Within r2SCAN, an additional B atom in a-Ti<sub>60</sub>Ni<sub>40</sub> (in one cell, at the most stable site, with nearby atoms Ni 1.97, Ni 2.08, Ni 2.13, Ti 2.25, Ti 2.30, Ti 2.31, Ti 2.36, Ti 2.43 Å away) (remark: a learned potential made the glass) is found to have an atoms-in-molecules (AIM) net charge on the B atom of -1.10 e, an estimated boron partial volume v_B of 4.7 Å³, a Δμ<sub>cell</sub> from adding B of 0.74 Bohr magnetons and a Δr<sub>max</sub> over all host atoms (found for Ni) of 0.26 Å.
Within r2SCAN, rhombohedral Ga<sub>2</sub>O<sub>3</sub> [R-3c] (α-Al2O3 structure type, shear plane (0001), shear direction [1-100], other σ<sub>ij</sub> = 0) is found to have a relative volume change at 1.4% shear strain of 0.0 %, a relative volume change at 3.5% shear strain of 0.1 %, a relative volume change at 7% shear strain of 0.4 %, a relative volume change at 10.5% shear strain of 0.9 %, a relative volume change at 14% shear strain of 1.7 % and a relative volume change at 14.9% shear strain of 2.0 %.